* BiCoSe (P213, cubic): r2SCAN+rVV10 atomic volume 18.9 A^3/atom
* Hf2TaRe3 (R-3m, rhombohedral): r2SCAN, intrinsic part, bands filled at 300 K r²SCAN intrinsic SHC for a spin current polarized along its flow direction 130 ħ/e S/cm, spin-Hall conductivity (SHC) at the r²SCAN level -635 ħ/e S/cm
* NdB2C (R-3m): linear response in r2SCAN EPC constant λ calculated with r2SCAN 0.61
* L12 Cu3Ag (Pm-3m): isotropic Eliashberg theory in r2SCAN Tc (iso. Eliashberg, r2SCAN, incl. any SOC correction) 0.0 K
* PtAl4 (Cmmm, orthorhombic): r2SCAN atomic volume 16.8 A^3/atom
* Sc3H2S2(01-12) surface (R-3m, rhombohedral): r2SCAN surface energy σ 1.31 J/m^2
* LuZrBi2 (R-3m, rhombohedral): r2SCAN atomic volume 28.2 A^3/atom
* FeMoO3 (P-1, triclinic): r2SCAN+U formation energy per atom -1.75 eV per atom